Calculated properties

crystal	symmetry	case	theory	remark	result
RuAl	Pm-3m	unsupported (100) film with a thickness of 0.75 nm, made, 5 atomic layers, both faces Al-terminated, with 5.6 F atoms/nm² adsorbed in an ordered layer on the top face	r²SCAN	-	separation of atomic planes 1 and 2 from the top after relaxation 1.355 Å; separation of atomic planes 2 and 3 from the top after relaxation 1.519 Å; separation of atomic planes 3 and 4 from the top after relaxation 1.577 Å
Au	Fm-3m	unsupported (111) film with a thickness of 1.91 nm, made, 8 atomic layers	r²SCAN	-	separation of atomic planes 1 and 2 from the top after relaxation 2.412 Å; separation of atomic planes 2 and 3 from the top after relaxation 2.367 Å; separation of atomic planes 3 and 4 from the top after relaxation 2.367 Å
WSi2	I4/mmm	unsupported (110) film with a thickness of 0.91 nm, made, 4 atomic layers	r²SCAN	-	separation of atomic planes 1 and 2 from the top after relaxation 2.259 Å; separation of atomic planes 2 and 3 from the top after relaxation 2.281 Å; separation of atomic planes 3 and 4 from the top after relaxation 2.259 Å
TiN	Fm-3m	unsupported (100) film with a thickness of 4.02 nm, made, 19 atomic layers	r²SCAN	-	separation of atomic planes 1 and 2 from the top after relaxation 2.090 Å; separation of atomic planes 2 and 3 from the top after relaxation 2.116 Å; separation of atomic planes 3 and 4 from the top after relaxation 2.125 Å
Ir	Fm-3m	unsupported (100) film with a thickness of 4.04 nm, made, 21 atomic layers	r²SCAN	-	separation of atomic planes 1 and 2 from the top after relaxation 1.818 Å; separation of atomic planes 2 and 3 from the top after relaxation 1.945 Å; separation of atomic planes 3 and 4 from the top after relaxation 1.930 Å
NiSi	Pnma	free-standing 1.84 nm thick (010) film, 11 atomic layers, with 3.5 H atoms/nm² adsorbed in an ordered layer on the top face	r²SCAN	-	separation of atomic planes 1 and 2 from the top after relaxation 1.528 Å; separation of atomic planes 2 and 3 from the top after relaxation 1.656 Å; separation of atomic planes 3 and 4 from the top after relaxation 1.667 Å
Mo	Im-3m	free-standing 1.42 nm thick (100) film, 9 atomic layers	r²SCAN	-	separation of atomic planes 1 and 2 from the top after relaxation 1.375 Å; separation of atomic planes 2 and 3 from the top after relaxation 1.626 Å; separation of atomic planes 3 and 4 from the top after relaxation 1.567 Å
WC	P-6m2	unsupported (0001) film with a thickness of 4.97 nm, made, 35 atomic layers, both faces W-terminated	r²SCAN	-	separation of atomic planes 1 and 2 from the top after relaxation 1.355 Å; separation of atomic planes 2 and 3 from the top after relaxation 1.446 Å; separation of atomic planes 3 and 4 from the top after relaxation 1.409 Å
NiAl	Pm-3m	unsupported (110) film with a thickness of 1.82 nm, made, 9 atomic layers, with 8.6 H atoms/nm² adsorbed in an ordered layer on the top face	r²SCAN	-	separation of atomic planes 1 and 2 from the top after relaxation 2.011 Å; separation of atomic planes 2 and 3 from the top after relaxation 2.044 Å; separation of atomic planes 3 and 4 from the top after relaxation 2.022 Å
IrAl	Pm-3m	unsupported (110) film with a thickness of 0.85 nm, made, 4 atomic layers	r²SCAN	-	separation of atomic planes 1 and 2 from the top after relaxation 2.126 Å; separation of atomic planes 2 and 3 from the top after relaxation 2.099 Å; separation of atomic planes 3 and 4 from the top after relaxation 2.126 Å
CoSi2	Fm-3m	unsupported (110) film with a thickness of 1.13 nm, made, 6 atomic layers	r²SCAN	-	separation of atomic planes 1 and 2 from the top after relaxation 1.834 Å; separation of atomic planes 2 and 3 from the top after relaxation 1.891 Å; separation of atomic planes 3 and 4 from the top after relaxation 1.866 Å
Ta	Im-3m	unsupported (111) film with a thickness of 1.81 nm, made, 19 atomic layers	r²SCAN	magnetic here, unlike the bulk, perhaps spuriously	separation of atomic planes 1 and 2 from the top after relaxation 0.748 Å; separation of atomic planes 2 and 3 from the top after relaxation 0.781 Å; separation of atomic planes 3 and 4 from the top after relaxation 1.095 Å
Rh	Fm-3m	unsupported (110) film with a thickness of 1.35 nm, made, 10 atomic layers	r²SCAN	magnetic here, unlike the bulk, perhaps spuriously	separation of atomic planes 1 and 2 from the top after relaxation 1.193 Å; separation of atomic planes 2 and 3 from the top after relaxation 1.413 Å; separation of atomic planes 3 and 4 from the top after relaxation 1.338 Å
CoSi	P213	unsupported (100) film with a thickness of 1.1 nm, made, 20 atomic layers, both faces Co/Si-terminated and cut 1.32 Å above the next Co/Si layer	r²SCAN	magnetic here, unlike the bulk, perhaps spuriously	separation of atomic planes 1 and 2 from the top after relaxation 0.151 Å; separation of atomic planes 2 and 3 from the top after relaxation 1.188 Å; relaxed interlayer distance between layers 3 and 4 from the top (negative because their order is reversed) -0.069 Å
Cu	Fm-3m	free-standing 3.1 nm thick (111) film, 15 atomic layers, with 9 H atoms/nm² adsorbed in an ordered layer on the top face	r²SCAN	-	separation of atomic planes 1 and 2 from the top after relaxation 2.093 Å; separation of atomic planes 2 and 3 from the top after relaxation 2.068 Å; separation of atomic planes 3 and 4 from the top after relaxation 2.070 Å